[r2SCAN on r2SCAN+rVV10 geometries] TiSi2O6 (amorphous), one He atom, at one cell's bottleneck, in a ring of 3 Ti, 3 Si and 6 O atoms, centred 2.26 Å from the nearest atom of the undisturbed glass, closest contact He to O 2.40 Å (remark: not checked against measurements; a learned potential made the glass): barrier to permeation (highest point of the easiest path through the glass, relative to the free gas) = 0.30 eV
[r2SCAN on r2SCAN+rVV10 geometries] GeS2 (amorphous), one triplet O2 molecule, at one cell's bottleneck, centred 2.42 Å from the nearest atom of the undisturbed glass, closest contact O to S 2.94 Å (remark: not checked against measurements; a learned potential made the glass; the search can miss sites where the gas takes an electron or reacts; the top is approximate, as no saddle converged): barrier to permeation (highest point of the easiest path through the glass, relative to the free gas) = 0.57 eV, barrier to diffusion (highest point of the easiest path through the glass, relative to the lowest site) = 0.62 eV
[r2SCAN on r2SCAN+rVV10 geometries] amorphous SiO2 of ordinary density, built by bond switching, one Cl2 molecule (remark: not checked against measurements; the glass is a bond-switching model): barrier to permeation (highest point of the easiest path through the glass, relative to the free gas, median over 5 cells) = 2.00 eV, barrier to diffusion (highest point of the easiest path through the glass, relative to the lowest site, median over 5 cells) = 1.97 eV
[r2SCAN on r2SCAN+rVV10 geometries] Y2Si2O7 (amorphous), one He atom, at one cell's bottleneck, in a ring of 3 Y and 3 O atoms, centred 1.88 Å from the nearest atom of the undisturbed glass, closest contact He to O 2.09 Å (remark: not checked against measurements; a learned potential made the glass; bonds of the glass change): barrier to permeation (highest point of the easiest path through the glass, relative to the free gas) = 1.27 eV, barrier to diffusion (highest point of the easiest path through the glass, relative to the lowest site) = 1.17 eV
[rev-vdW-DF2 on r2SCAN+rVV10 geometries] amorphous ZrSiO4, one H2 molecule, at one cell's bottleneck, in a ring of 2 Zr, 3 Si and 5 O atoms, centred 1.96 Å from the nearest atom of the undisturbed glass, closest contact H to O 2.12 Å (remark: not checked against measurements; a learned potential made the glass): barrier to permeation (highest point of the easiest path through the glass, relative to the free gas) = 0.90 eV, barrier to diffusion (highest point of the easiest path through the glass, relative to the lowest site) = 0.95 eV
[r2SCAN+rVV10] amorphous As2Se3, one H2O molecule, at one cell's bottleneck, centred 2.07 Å from the nearest atom of the undisturbed glass, closest contact H to Se 2.15 Å (remark: not checked against measurements; a learned potential made the glass; one of the path's saddles is unconfirmed, so the barrier may be too low; a lower path may be missing): barrier to permeation (highest point of the easiest path through the glass, relative to the free gas) = 0.40 eV, barrier to diffusion (highest point of the easiest path through the glass, relative to the lowest site) = 0.91 eV, zero-point correction to the barrier to permeation = 0.07 eV
[r2SCAN+rVV10] Na2Si2O5 (amorphous), one N2 molecule, at one cell's bottleneck, in a ring of 2 Na, 4 Si and 6 O atoms, centred 2.23 Å from the nearest atom of the undisturbed glass, closest contact N to Na 2.44 Å (remark: not checked against measurements; a learned potential made the glass): barrier to permeation (highest point of the easiest path through the glass, relative to the free gas) = 1.23 eV, barrier to diffusion (highest point of the easiest path through the glass, relative to the lowest site) = 1.56 eV, zero-point correction to the barrier to permeation = 0.06 eV